Simulation summary

c-boron nitride, B on the N site (B_N), charge +1, spin 1/2, about Cs symmetry, nucleus: B with 4 N at 1.55 to 1.59 Å, 3.85 Å from the atom with the most spin; PBEsol on HSE06 geometries (remark: the ground state is unsure); a_iso(¹¹B) 7.16 MHz; axial part b of the boron-11 hyperfine tensor (where A∥ = a + 2b) 2.02 MHz; ¹¹B quadrupolar coupling constant C_Q 0.49 MHz; spin-up minus spin-down electron count in the atom's Voronoi cell 0.015 electrons